Calculated properties

Calculations on monoclinic ZnSc4Se2S (P2/m) with r2SCAN yield a real part of the dielectric function at 633 nm of -0.79 and an ε″(633 nm) of 10.
With r2SCAN+rVV10, we obtain for hexagonal CaAs (P63/mmc) a real part of the dielectric function at 633 nm of 2.1 and an ε″(633 nm) of 0.50.
With r2SCAN, we obtain for PdPt2Cu (P4/mmm) a real part of the dielectric function at 633 nm of -17 and an ε″(633 nm) of 20.
With r2SCAN, we obtain for cubic PdTi4S8 (F-43m) a real part of the dielectric function at 633 nm of 3.5 and an ε″(633 nm) of 9.7.
Calculations on Pd4Zn5Al (C2/m) with r2SCAN yield a real part of the dielectric function at 633 nm of -12 and an ε″(633 nm) of 3.8.
Calculations on Mg2Pt5ZnB2 (P4/mbm) with r2SCAN yield a real part of the dielectric function at 633 nm of -2.7 and an ε″(633 nm) of 18.
With r2SCAN, we obtain for HfNiGe2 (P4/nmm) a real part of the dielectric function at 633 nm of -5.0 and an ε″(633 nm) of 19.
Calculations on L21 HfMnRh2 with r2SCAN yield a real part of the dielectric function at 633 nm of 3.8 and an ε″(633 nm) of 16.